Simulation summary

LDA predicts that TaRhAl2 in P4/mmm (lattice fixed to that of TaRhCo2) has a mean density of states in a window of roughly ±0.2 eV centred on EF of 0.459 states/eV per atom and an avg. Fermi velocity vF of 5.515 10⁵ m/s.